Simulation summary

We ran HSE06 on interstitial Cu complexed with C at the O position in alpha-quartz SiO<sub>2</sub> (in its lowest form at each charge) (remark: not checked against measurements) and found that its V<sub>rel</sub> (q = 0) is 27.1 Å³. When Tc at the Al position in alpha-Al<sub>2</sub>O<sub>3</sub> (in its lowest form at each charge) is calculated with HSE06 (remark: not checked against measurements), the V<sub>rel</sub> (q = +1, E<sub>F</sub> = VBM) is 6.9 Å³ and the relaxation volume in charge state +1 with the Fermi level at the conduction band minimum is 15.2 Å³. We ran HSE06 on Al on Ge's site next to interstitial F in diamond-cubic Ge (Fd-3m) (in its lowest form at each charge) and found that its V<sub>rel</sub> (q = -2, E<sub>F</sub> = VBM) is 11.4 Å³, its relaxation volume in charge state -2 with the Fermi level at the conduction band minimum is -5.0 Å³, its sensitivity of the defect formation energy to biaxial tensile strain in the (001) plane, charge state -2, electron chemical potential at the VBM is -67 meV/%, its strain derivative of the defect formation energy for uniaxial stress along [110] (tensile strain positive), charge state -2, E<sub>F</sub> at the VBM, minimum over defect orientations is -52 meV/% and its max. dE_f/dε over orientations (uniaxial stress ∥ [110], tensile ε > 0, q = -2, E<sub>F</sub> = E<sub>VBM</sub>) is -13 meV/%. When C on O's site next to Cl on O's site in monoclinic ZrO2 (P21/c) (in its lowest form at each charge) is calculated with HSE06 (remark: not checked against measurements), the V<sub>rel</sub> (q = -2, E<sub>F</sub> = VBM) is 11.3 Å³ and the relaxation volume in charge state -2 with the Fermi level at the conduction band minimum is 12.5 Å³. We ran HSE06 on La at the Hf position complexed with B at the Si position in Hf1 O4 Si1 (I4<sub>1</sub>/amd, #141) (in its lowest form at each charge) (remark: the pair may not be bound; not checked against measurements) and found that its V<sub>rel</sub> (q = -2, E<sub>F</sub> = VBM) is 11.8 Å³, its relaxation volume in charge state -2 with the Fermi level at the conduction band minimum is 4.0 Å³, its sensitivity of the defect formation energy to biaxial tensile strain in the (001) plane, charge state -2, electron chemical potential at the VBM is -262 meV/%, its strain derivative of the defect formation energy for uniaxial stress along [100] (tensile strain positive), charge state -2, E<sub>F</sub> at the VBM, minimum over defect orientations is -126 meV/% and its max. dE_f/dε over orientations (uniaxial stress ∥ [100], tensile ε > 0, q = -2, E<sub>F</sub> = E<sub>VBM</sub>) is -123 meV/%. We ran r2SCAN on vacancy-trapped bromine in W (Pm-3n, #223) (the lowest of the inequivalent W sites, Br next to 10 W) (remark: rough, from a coarse k-mesh) and found that its relaxation volume ΔV<sub>rel</sub> is 2.1 Å³. When N at the O position complexed with N at the O position in ordered Hf<sub>0.5</sub>Zr<sub>0.5</sub>O<sub>2</sub> (Pc, #7) (an ordered alloy, in its lowest form at each charge) is calculated with DD-r2SCAN (remark: not checked against measurements), the V<sub>rel</sub> (q = +1, E<sub>F</sub> = VBM) is 5.6 Å³ and the relaxation volume in charge state +1 with the Fermi level at the conduction band minimum is 7.8 Å³. When N on O's site next to Ti on Mg's site in MgO (Fm-3m) (in its lowest form at each charge) is calculated with DD-r2SCAN (remark: not checked against measurements), the V<sub>rel</sub> (q = -1, E<sub>F</sub> = VBM) is 8.5 Å³ and the relaxation volume in charge state -1 with the Fermi level at the conduction band minimum is -1.9 Å³. When Pd at the In position in In1 P1 (in its lowest form at each charge) is calculated with DD-r2SCAN (remark: the same atoms are lower as another defect; the spin is unsure), the V<sub>rel</sub> (q = +1, E<sub>F</sub> = VBM) is -12.1 Å³, the relaxation volume in charge state +1 with the Fermi level at the conduction band minimum is 1.9 Å³, the minimum dE_f/dε over defect orientations for biaxial tensile strain in the (001) plane, q = +1, E<sub>F</sub> at the VBM is -11 meV/%, the maximum dE_f/dε over defect orientations for biaxial tensile strain in the (001) plane, q = +1, E<sub>F</sub> at the VBM is 79 meV/%, the strain derivative of the defect formation energy for uniaxial stress along [110] (tensile strain positive), charge state +1, E<sub>F</sub> at the VBM, minimum over defect orientations is -5 meV/% and the max. dE_f/dε over orientations (uniaxial stress ∥ [110], tensile ε > 0, q = +1, E<sub>F</sub> = E<sub>VBM</sub>) is 39 meV/%. We ran HSEsol on Os on Zn's site in wurtzite ZnO (P63mc) (in its lowest form at each charge) (remark: the spin is unsure; not checked against measurements) and found that its V<sub>rel</sub> (q = +1, E<sub>F</sub> = VBM) is 8.5 Å³, its relaxation volume in charge state +1 with the Fermi level at the conduction band minimum is 10.8 Å³, its sensitivity of the defect formation energy to biaxial tensile strain in the (001) plane, charge state +1, electron chemical potential at the VBM is -186 meV/%, its strain derivative of the defect formation energy for uniaxial stress along [100] (tensile strain positive), charge state +1, E<sub>F</sub> at the VBM, minimum over defect orientations is -95 meV/% and its max. dE_f/dε over orientations (uniaxial stress ∥ [100], tensile ε > 0, q = +1, E<sub>F</sub> = E<sub>VBM</sub>) is -29 meV/%. When a Cd vacancy complexed with As at the Te position in Cd1 Te1 (in its lowest form at each charge) is calculated with r2SCAN (remark: not checked against measurements), the V<sub>rel</sub> (q = -2, E<sub>F</sub> = VBM) is -34.2 Å³, the relaxation volume in charge state -2 with the Fermi level at the conduction band minimum is -59.8 Å³, the sensitivity of the defect formation energy to biaxial tensile strain in the (001) plane, charge state -2, electron chemical potential at the VBM is 56 meV/%, the strain derivative of the defect formation energy for uniaxial stress along [110] (tensile strain positive), charge state -2, E<sub>F</sub> at the VBM, minimum over defect orientations is 23 meV/% and the max. dE_f/dε over orientations (uniaxial stress ∥ [110], tensile ε > 0, q = -2, E<sub>F</sub> = E<sub>VBM</sub>) is 34 meV/%. We ran DD-r2SCAN on an O vacancy complexed with Al at the Si position in zircon-type ZrSiO<sub>4</sub> (in its lowest form at each charge) (remark: not checked against measurements) and found that its V<sub>rel</sub> (q = +1, E<sub>F</sub> = VBM) is 3.3 Å³, its relaxation volume in charge state +1 with the Fermi level at the conduction band minimum is 7.6 Å³, its sensitivity of the defect formation energy to biaxial tensile strain in the (001) plane, charge state +1, electron chemical potential at the VBM is -51 meV/%, its strain derivative of the defect formation energy for uniaxial stress along [100] (tensile strain positive), charge state +1, E<sub>F</sub> at the VBM, minimum over defect orientations is -97 meV/% and its max. dE_f/dε over orientations (uniaxial stress ∥ [100], tensile ε > 0, q = +1, E<sub>F</sub> = E<sub>VBM</sub>) is 49 meV/%. We ran DD-r2SCAN on Mn at the Ga position complexed with Ca at the Ga position in Ga1 N1 (in its lowest form at each charge) (remark: not checked against measurements) and found that its V<sub>rel</sub> (q = 0) is 10.0 Å³, its rate of change of formation energy with (001) in-plane biaxial tensile strain at charge 0 is -276 meV/%, its strain derivative of the defect formation energy for uniaxial stress along [100] (tensile strain positive), charge state 0, minimum over defect orientations is -123 meV/% and its dE_f/dε for uniaxial stress ∥ [100] (ε > 0 in tension, q = 0, max. over orientations) is -78 meV/%. When a native F interstitial complexed with Na at the Ca position in Ca1 F2 (Fm-3m, #225) (in its lowest form at each charge) is calculated with DD-r2SCAN (remark: not checked against measurements), the V<sub>rel</sub> (q = 0) is 12.4 Å³, the min. slope of formation energy vs. (001) biaxial tensile strain across orientational variants of the defect, charge 0 is -120 meV/%, the largest (most positive or least negative) strain derivative of the formation energy among defect orientations, (001) biaxial tension, q = 0 is -77 meV/%, the strain derivative of the defect formation energy for uniaxial stress along [110] (tensile strain positive), charge state 0, minimum over defect orientations is -40 meV/% and the dE_f/dε for uniaxial stress ∥ [110] (ε > 0 in tension, q = 0, max. over orientations) is -15 meV/%. When Ti at the Hf position complexed with Lu at the Hf position in baddeleyite-type HfO<sub>2</sub> (in its lowest form at each charge) is calculated with DD-r2SCAN (remark: not checked against measurements), the V<sub>rel</sub> (q = +1, E<sub>F</sub> = VBM) is -0.2 Å³ and the relaxation volume in charge state +1 with the Fermi level at the conduction band minimum is 1.1 Å³. We ran r2SCAN on interstitial He in Hf1 N1 (Fm-3m, #225) (most stable site, He next to 4 N and 4 Hf) (remark: rough, from a coarse k-mesh) and found that its relaxation volume ΔV<sub>rel</sub> is 5.0 Å³. We ran HSE06 on P at the Si position complexed with Al at the Si position in sinoite (Si<sub>2</sub>N<sub>2</sub>O) (in its lowest form at each charge) (remark: the pair may not be bound; not checked against measurements) and found that its V<sub>rel</sub> (q = -2, E<sub>F</sub> = VBM) is 16.0 Å³, its relaxation volume in charge state -2 with the Fermi level at the conduction band minimum is -2.6 Å³, its sensitivity of the defect formation energy to biaxial tensile strain in the (001) plane, charge state -2, electron chemical potential at the VBM is -282 meV/% and its strain derivative of the defect formation energy under uniaxial tension along [100], charge state -2, Fermi level at the VBM is -83 meV/%. We ran r2SCAN on Ti at the Al position complexed with Ca at the Al position in Al1 N1 (in its lowest form at each charge) (remark: not checked against measurements) and found that its V<sub>rel</sub> (q = -1, E<sub>F</sub> = VBM) is 17.3 Å³, its relaxation volume in charge state -1 with the Fermi level at the conduction band minimum is 10.6 Å³, its sensitivity of the defect formation energy to biaxial tensile strain in the (001) plane, charge state -1, electron chemical potential at the VBM is -540 meV/%, its strain derivative of the defect formation energy for uniaxial stress along [100] (tensile strain positive), charge state -1, E<sub>F</sub> at the VBM, minimum over defect orientations is -193 meV/% and its max. dE_f/dε over orientations (uniaxial stress ∥ [100], tensile ε > 0, q = -1, E<sub>F</sub> = E<sub>VBM</sub>) is -191 meV/%. We ran r2SCAN on a Be vacancy complexed with Ga at the Be position in wurtzite BeO (in the lowest form on its migration path) (remark: a rival form or path lies close; not checked against measurements) and found that its V<sub>rel</sub> (q = -1, E<sub>F</sub> = VBM) is 10.5 Å³ and its relaxation volume in charge state -1 with the Fermi level at the conduction band minimum is 2.6 Å³. We ran r2SCAN on Hf on Si's site next to Hf on Si's site in beta-Si3N4 (P63/m) (in its lowest form at each charge) (remark: not checked against measurements) and found that its V<sub>rel</sub> (q = -2, E<sub>F</sub> = VBM) is 24.4 Å³, its relaxation volume in charge state -2 with the Fermi level at the conduction band minimum is 19.7 Å³, its sensitivity of the defect formation energy to biaxial tensile strain in the (001) plane, charge state -2, electron chemical potential at the VBM is -468 meV/%, its strain derivative of the defect formation energy for uniaxial stress along [100] (tensile strain positive), charge state -2, E<sub>F</sub> at the VBM, minimum over defect orientations is -196 meV/% and its max. dE_f/dε over orientations (uniaxial stress ∥ [100], tensile ε > 0, q = -2, E<sub>F</sub> = E<sub>VBM</sub>) is -42 meV/%. We ran r2SCAN on interstitial H complexed with Mg at the Sc position in bixbyite Sc<sub>2</sub>O<sub>3</sub> (in its lowest form at each charge) (remark: not checked against measurements) and found that its V<sub>rel</sub> (q = 0) is -0.1 Å³, its min. slope of formation energy vs. (001) biaxial tensile strain across orientational variants of the defect, charge 0 is -26 meV/%, its largest (most positive or least negative) strain derivative of the formation energy among defect orientations, (001) biaxial tension, q = 0 is 45 meV/%, its strain derivative of the defect formation energy for uniaxial stress along [110] (tensile strain positive), charge state 0, minimum over defect orientations is -16 meV/% and its dE_f/dε for uniaxial stress ∥ [110] (ε > 0 in tension, q = 0, max. over orientations) is 36 meV/%. When N at the O position complexed with Mg at the Al position in rhombohedral perovskite LaAlO<sub>3</sub> (in its lowest form at each charge) is calculated with HSE06 (remark: rough, as the host's stress is far from linear; not checked against measurements), the V<sub>rel</sub> (q = +3, E<sub>F</sub> = VBM) is 18.5 Å³ and the relaxation volume in charge state +3 with the Fermi level at the conduction band minimum is 14.1 Å³. We ran HSE06 on Se on Si's site next to Se on Si's site in diamond cubic Si (Fd-3m) (in its lowest form at each charge) and found that its V<sub>rel</sub> (q = +1, E<sub>F</sub> = VBM) is 10.3 Å³, its relaxation volume in charge state +1 with the Fermi level at the conduction band minimum is 7.4 Å³, its sensitivity of the defect formation energy to biaxial tensile strain in the (001) plane, charge state +1, electron chemical potential at the VBM is -79 meV/%, its strain derivative of the defect formation energy for uniaxial stress along [110] (tensile strain positive), charge state +1, E<sub>F</sub> at the VBM, minimum over defect orientations is -74 meV/% and its max. dE_f/dε over orientations (uniaxial stress ∥ [110], tensile ε > 0, q = +1, E<sub>F</sub> = E<sub>VBM</sub>) is 0 meV/%. We ran PBEsol on interstitial Cl in zinc-blende ZnS (F-43m) (in the lowest form on its migration path) (remark: not checked against measurements) and found that its V<sub>rel</sub> (q = -1, E<sub>F</sub> = VBM) is 25.9 Å³ and its relaxation volume in charge state -1 with the Fermi level at the conduction band minimum is 17.1 Å³.